| compound | space group | system | method | remark | result |
|---|---|---|---|---|---|
| rhombohedral LaAlO3 | R-3c | Li migration by the interstitial mechanism, path: the lowest for long-range travel, charge +1 | DFT (PBEsol) | rough, as the host's stress is far from linear; depends on the cell's size; not checked against measurements | migration volume ΔVm = ∂Em/∂P 2.2 Å^3; strain derivative of the migration barrier for biaxial strain in the (001) plane (tensile positive) -145 meV/%; lower limit over orientations of the slope of hopping barrier versus tensile strain, uniaxial loading along [100] -271 meV/%; maximum strain derivative of the migration barrier over orientations, uniaxial stress along [100] (tensile strain positive) 107 meV/% |
| fluorite CaF2 | - | vacancy-assisted diffusion of substitutional cadmium on calcium sites, path: the lowest for long-range travel, charge -2 | DFT (PBEsol) | a rival form or path lies close; not checked against measurements | migration volume ΔVm = ∂Em/∂P 11.0 Å^3; lowest slope of migration energy vs. tensile biaxial strain in the (001) plane among hop orientations -158 meV/%; strain derivative of the migration barrier for biaxial strain in the (001) plane (tensile positive), maximum over orientations 7 meV/%; lower limit over orientations of the slope of hopping barrier versus tensile strain, uniaxial loading along [110] -59 meV/%; maximum strain derivative of the migration barrier over orientations, uniaxial stress along [110] (tensile strain positive) 63 meV/% |
| monoclinic ZrO2 | P21/c | Pt migration by the interstitial mechanism, path: the lowest for long-range travel along one line, charge +2 | r2SCAN meta-GGA | a rival form or path lies close; not checked against measurements | migration volume ΔVm = ∂Em/∂P 5.9 Å^3; strain derivative of the migration barrier for biaxial strain in the (001) plane (tensile positive) -19 meV/%; dE_m/dε (uniaxial stress ∥ [100], tensile ε > 0) 116 meV/% |